HfTaC2 in R-3m by HSE06 => net magnetic moment 0.0 μB/atom
PtTi15O32 in P-4m2 by r2SCAN => net magnetic moment 0.0 μB/atom
Y2Fe3Co in R-3m by r2SCAN => net magnetic moment 1.1 μB/atom
Ag8Mn7ThF48 in P-1 by r2SCAN+U => net magnetic moment 0.2 μB/atom
BaPt2Sn in Pmmn by r2SCAN => net magnetic moment 0.0 μB/atom
Mn4VS5 in I4/m by r2SCAN+rVV10 => net magnetic moment 0.0 μB/atom
Ni8O7 in Pmmm by r2SCAN => net magnetic moment 0.0 μB/atom
Cu2S (dicopper sulfide) in P21 by r2SCAN+rVV10 => net magnetic moment 0.0 μB/atom